WMoS2Te2 (space group P-6m2, hexagonal) by LDA -> bulk modulus B 61 GPa
PtBi (space group Pm-3m) by PET-OMat-S (machine-learned potential) -> bulk modulus B 108 GPa